DFT results

At the r2SCAN level, an O atom (bonded to 2 In, 1 Ga and 1 Zn; 3.60 Å from the defect) at an O vacancy holding one H (charge +1; as H on metal; the missing O was bonded to 2 In and 2 Zn; nearest metals In at 2.2 Å, Zn at 2.3 Å, Zn at 3.2 Å, In at 3.3 Å and Ga at 3.5 Å) in low-density amorphous InGaZnO4 (5.24 g/cm³) (remark: not checked against measurements; a learned potential made the glass; includes a lasting rearrangement of the glass; without the cell's charged background, about 0.2 eV higher per unit of positive charge; with the core hole its sign may differ) shows an initial-state O 1s core-level shift (CLS) from the mean O binding energy in the defect-free film of 0.51 eV and an initial-state O 1s core-level shift (CLS) from the same atom's binding energy in the pristine structure of 0.00 eV.